r2SCAN with independent particles and HSE06's gap predicts that Rb$_{6}$(TeO$_{3}$)TeF$_{2}$ (#156) has an independent-particle electronic dielectric constant of 3.16, a V-number of 8.3, a spread of the absorption onset energy E$_{onset}$ between polarisations of 0.15 eV, a photovoltaic efficiency limit for an absorber thickness of 500 nm of 4.3 % and an absorption coefficient at 589 nm of 0.00 per μm.